compound  case  method  remark  attacked silicon to leaving silicon distance [Å]  Si(attacked)–O(molecule) distance [Å]  O(molecule)–H(transferred) distance [Å]  distance between the leaving Si and the transferred H [Å]
a-Si:H supercell of composition H12Si108 (hydrogen atomic fraction 10%)  reaction Si-Si + CH3OH → Si-OCH3 + H-Si of one molecule with one Si-Si bond, at one 2.45 Å bond picked for a low transition state, with the attacked Si bonded to 1 H and 3 Si, and the leaving Si to 4 Si at angles of 109°, 119° and 122° to the bond, with the molecule beside it, before it reacts  r²SCAN+rVV10  a learned potential made the glass  2.45  3.20  0.97  4.73